the aqueous cleavage of the Si-N bond of SiH(NH2)2-NHSiH3 (a cluster model of hydrogen-rich nitride or polysilazane) by F⁻ (3 extra explicit H2O, [etchant] = 1 M, associative pathway) was studied in ωB97M-V/C-PCM//B3LYP-D4 (remark: this method missed its lab check; ωB97M-V's Si-N barriers are far below those from measured etch rates), where its activation free energy at 25 °C (largest rise from the reactants or any earlier minimum) equals 71.0 kJ/mol and its log10(k_Eyring/s⁻¹) per bond at 25 °C with 1 mol/L etchant equals 0.4.

A Zn atom (bonded to 4 O; 3.61 Å from the defect) at an O vacancy holding one H (charge +1; as H on metal; the missing O was bonded to 4 In; nearest metals In at 1.9 Å, In at 2.3 Å, In at 2.3 Å, In at 2.4 Å and In at 3.8 Å) in non-crystalline In–Ga–Zn oxide with [In]:[Ga]:[Zn] = 5:1:6 was studied in DFT-r2SCAN (remark: such values missed their lab check; a learned potential made the glass), where its ⁶⁷Zn quadrupolar coupling constant C_Q equals -20.9 MHz and its quadrupole asymmetry parameter η equals 0.51.

Within DFT-r2SCAN, an O atom (bonded to 2 In, 1 Ga and 1 Zn; 3.43 Å from the defect) at an O vacancy holding one H (charge +1; as H on metal; the missing O was bonded to 1 In, 1 Ga and 1 Zn; nearest metals Zn at 2.0 Å, Ga at 2.0 Å, In at 2.5 Å, Ga at 2.7 Å and Ga at 3.1 Å) in amorphous InGaZnO4 (remark: such values missed their lab check; a learned potential made the glass; the sign means little, as η is near 1) is found to have a C_Q(¹⁷O) of 0.57 MHz and a quadrupole asymmetry parameter η of 0.90.

The reaction HfCp2Cl2 → Hf(C5H5)2Cl* + Cl* (HfCp2Cl2 = dichlorobis(cyclopentadienyl)hafnium) on amorphous MoO3 with 4.1 OH per nm² (a model of molybdenum's native oxide) (1.46 nm² cell) was studied in HSE06-D3(BJ)//r²SCAN+rVV10 (remark: not checked against measurements; one patch of a glass that a learned potential made), where its reaction energy to the adsorbed products, relative to the separated reactants equals -1.42 eV.

Within transition-state theory on ωB97M(2)//PBE0-D3(BJ) with Lindemann falloff, the gas-phase reaction vtms → Si(CH2)(CH3)(CHCH2) + CH4 (vtms: vinyltrimethylsilane, SiC5H12) (remark: the same calculation in ωB97M-V missed its lab check on main-group rates) is found to have a log10 of the first-order rate constant in s⁻¹ at 300 °C under 100 Pa of N₂ of -20.6.

planar-constrained hexagonal h-Al₀.₆₇Sc₀.₃₃N with 8.33% of the cations replaced by La (wz (0001) in-plane lattice, ε_∥ = +1%, 1 SQS, Al₂₈Sc₁₆La₄N₄₈) was studied in DFT-r2SCAN (remark: not checked against measurements), where its cell length a equals 3.367 Å and its cell parameter c equals 4.661 Å.

Within DFT-PBEsol, Al(Hf) in baddeleyite-type hafnium(IV) oxide (charge state -1) is found to have a d(Al–O) for the 4th–5th nearest O atoms of 2.07 Å, a bond-stretching force constant k between Al and its 4th through 5th closest O atoms of -1.3 eV/Å², a 6th shortest Al–O interatomic distance of 2.11 Å, a bond-stretching force constant k between Al and its 6th closest O atom of -2.2 eV/Å², a 7th shortest Al–O interatomic distance of 2.73 Å and a bond-stretching force constant k between Al and its 7th closest O atom of -1.8 eV/Å².

Within DFT-r2SCAN, the a fault with a vector of about [0 -0.5 0.33], which began as the Mo-rich antiphase boundary on (0 0 1) with displacement vector 1/3[0 0 1] in C11b MoSi2 (remark: it slid to another displacement vector as it relaxed) is found to have an excess volume per area (against the perfect crystal with as many atoms) of 0.36 Å, a min. Si-Si interatomic distance, d_min of 2.48 Å, a minimum Si-Mo distance of 2.43 Å and a min. Mo-Mo interatomic distance, d_min of 3.20 Å.